Simulation summary

formula  symmetry  system  method  remark  result
hydrophilite (CaCl2)  -  (0 0 1) facet, 8.2 Å thick layer  optB88-vdW  -  conduction band minimum below the vacuum level 1.8 eV
ordered TiSi0.5Ge0.5  #47  ε_biaxial = -1.2%, strain plane (100) in the ordered-cell basis  PW91  -  density of states N(E) averaged over approximately EF ± 0.4 eV 0.653 states/eV per atom
TiSi  -  (100) film, about 10 Å thick, with C for the outermost Si  GGA-PBEsol  -  mean nearest-neighbour distance 2.230 Å; thickness d from the bottommost to the topmost atom 7.784 Å; nearest-neighbour separation between a substitutional atom and the host film 2.058 Å
HfZrN2Cl2  R3m  neutral Zr interstitial, 24-atom cell  PBE+D3(BJ)  -  maximum host-atom displacement 0.150 Å
(0 1 0) NbMo surface  #65  4.5 Å thick layer  DFT-LDA  -  density of states N(E) averaged over approximately EF ± 0.2 eV 1.279 states/eV per atom
HfS3  P21/m  sheet, 1 layer  GLLB-SC  -  electron effective mass m* 0.44 mₑ
KNbO3  #99  neutral V_O (next to 1 Nb), 30 atoms per supercell  r2SCAN+D3(BJ)  doubtful: the moment doesn't fit the electron count, so bands are partly filled on this k-mesh  net spin magnetisation per cell 0.623 μ_B; maximum site-projected spin moment 0.052 μ_B
InAl5As6  #164  -  r²SCAN  -  unit-cell parameter a 3.793 Å; lattice constant c 18.24 Å
TaVSi4  #22  -  GGA-PBEsol  -  calculated band gap 0.0 eV
ordered CuIn0.5Al1.5  #42  neutral Cu_Al (15-fold site), 36-atom supercell, elemental reference states  PET-MAD-S 1.6 (machine-learned potential)  -  defect formation energy 0.2 eV
CdZn5Te6  #1  As_Te (site 2 of 6), on 1 of 12 sublattice sites  r²SCAN  -  unit-cell parameter a 4.315 Å; b lattice parameter 7.529 Å; lattice constant c 11.55 Å; mean distance between the dopant and its 4 nearest neighbours 2.421 Å; relative variation of the volume per atom -2.271 %
ordered W0.5Mo0.5  #65  -  vdW-DF-cx  -  density of states N(E) averaged over approximately EF ± 0.2 eV 0.544 states/eV per atom; mean Fermi speed 7.624 10⁵ m/s